- interstitial O$_2$ molecule in InGaZnO$_4$ (amorphous, 270 K/ps cooling), at a void-edge site hosting molecular O$_2$ (S = 1) at q = 0, neither O coordinated to a metal: r2SCAN (remark: a learned potential made the glass; not checked against measurements, and a related check on crystals missed; one site in one model) effective Hubbard correlation energy U of the defect 0.56 eV